First-principles data

Task: estimate the DFT-HSE06 result for S-site As (As_S) in 2H-WS2 (atoms exchanged with reservoirs of the pure elements) (remark: not checked against measurements).
Answer: ΔHf (EF = E_VBM + Eg/2) 1.38 eV, defect charge state q (EF at midgap) -1 e and E_form at the VBM (q = -1) 2.17 eV

Q: What does DFT-HSE06 give for C-site Cl (Cl_C) in 3C-SiC (most favourable atomic arrangement for each defect charge) (remark: not checked against measurements)?
A: The principal value of the isotropic elastic dipole tensor, P, for q = +2 and EF = E_VBM (positive = expansive) is 15.3 eV.

Task: estimate the r2SCAN-D4//ωB97X-D3(BJ) result for the gas-phase dissociative electron attachment e⁻ + GeCl3(OSiH3) → GeCl2(OSiH3)⁻ + Cl (remark: not checked against measurements).
Answer: 0 K thermochemical threshold energy 0.18 eV

Task: estimate the r2SCAN+rVV10 result for the reaction Si-N + NH3 → Si-NH2 + H-N of one molecule with one Si-N bond in hydrogenated amorphous silicon carbonitride (a-SiCN:H, 39 at.% H, Si36N22C28H54 cell) (for cleavage of one 1.79 Å bond chosen for its low final-state energy, with attack on Si bound to 4 N and the leaving N bridging 3 Si at 112° and 127° to the cleaved bond) (remark: not checked against measurements; the glass is a bond-switching model).
Answer: energy of the molecular precursor state relative to the gas-phase molecule plus the empty glass -0.43 eV

Q: What does HISS + one-dimensional multiphonon theory with HSE06 coupling give for Ga-site Cr (Cr_Ga) in hexagonal GaN (spin-polarized, total moment 2 μB at charge state +1 and 3 μB at charge state 0) (remark: from an extrapolated curve; other routes probably dominate; such values missed their lab check badly, and real capture can be far faster)?
A: The direct multiphonon electron capture cross-section at room temperature, charge state +1 is 1.2e-19 cm².

Task: estimate the r2SCAN-D4//ωB97X-D3(BJ) result for the gas-phase dissociative electron attachment e⁻ + acnac → CH3NCCHC(O)CH3⁻ + CH3 (parent molecule: the neutral radical of the 4-methylamino-3-penten-2-onato ligand) (remark: not checked against measurements).
Answer: 0 K thermochemical threshold energy 1.03 eV

Q: What does rev-vdW-DF2 give for the reaction Ir(CH2CHCH2)2* → Ir(CH2CHCH2)(CH2CHCH)* + H* on Ir(211)?
A: The length of the breaking C-H bond in the transition state is 1.52 Å, the imaginary frequency of the transition state (magnitude, rigid slab) is 793 cm⁻¹, the net Bader charge of the adsorbate at the transition state is -0.14 e and the zero-point vibrational energy correction to the forward reaction barrier is -0.12 eV.

Task: estimate the harmonic transition-state theory on rev-vdW-DF2 result for CH3NH* decomposition to CH2NH* + H* on the Si termination of C49-TiSi2(021) in the a < c < b cell setting (remark: this method missed its lab check on barriers; the surface itself rearranges).
Answer: log10 of the reverse reaction rate per site in s⁻¹ at unit coverages and 300 °C 5.6

Task: estimate the LAK ΔSCF on r2SCAN geometries result for an In atom (neighbours O at 2.05, 2.10, 2.13, 2.13 and 2.25 Å; nearest metal Ga at 2.86 Å; 2.65 Å from the defect) at interstitial H (charge +1; as a hydroxyl; nearest metals In at 2.5 Å, In at 2.6 Å, In at 2.7 Å, Zn at 2.9 Å and Ga at 3.2 Å) in amorphous InGaZnO4 of low density (4.75 g/cm³) (remark: not checked against measurements; a learned potential made the glass; without the cell's charged background, about 0.2 eV higher per unit of positive charge).
Answer: ΔBE(In 3d) relative to the In mean in the defect-free film 0.75 eV

Task: estimate the r2SCAN molecular dynamics result for the recoil ejection of SiCl from the surface of Si(111) with an on-top H monolayer (one per top Si) in which Cl replaces H at an areal density of 0.9 nm⁻² (COM kick to SiCl along the outward normal, E_recoil = 9.622 eV, 3 Si-Si bonds to slab, group's Si at depth 2.09 Å from topmost atom, A_cell = 1.15 nm², T = 0 K, one run).
Answer: kinetic energy of SiCl along the surface normal at t = 9.68 fs 8.70 eV, kinetic energy of SiCl along the surface normal at t = 20.16 fs 6.52 eV, kinetic energy of SiCl along the surface normal at t = 33.89 fs 4.01 eV, kinetic energy of SiCl along the surface normal at t = 49.26 fs 2.63 eV, kinetic energy of SiCl along the surface normal at t = 69.06 fs 1.63 eV and kinetic energy of SiCl along the surface normal at t = 93.26 fs 0.90 eV

Q: What does PBE0-D3(BJ)//ωB97X-D3(BJ) give for the gas-phase dissociative ionization e⁻ + BH2(SMe) → BH2⁺ + SMe + 2 e⁻ (remark: not checked against measurements)?
A: The 0 K thermochemical threshold energy is 13.15 eV.

Q: What does LAK + Boltzmann transport with a constant mean free path give for LaRhIn2 (Cmcm) (r2SCAN structure, axes a < c < b) (remark: not checked against measurements)?
A: The relative resistivity change in a transverse magnetic field (orbital effect, averaged over three axes, B times mean free path of 100 T nm) is 1.8 %, the relative resistivity change in a transverse magnetic field (orbital effect, averaged over three axes, B times mean free path of 1000 T nm) is 41 %, the orbital Δρ∥/ρ0 averaged over three axes at Bℓ = 100 T·nm is 0.76 % and the orbital Δρ∥/ρ0 averaged over three axes at Bℓ = 1000 T·nm is 18 %.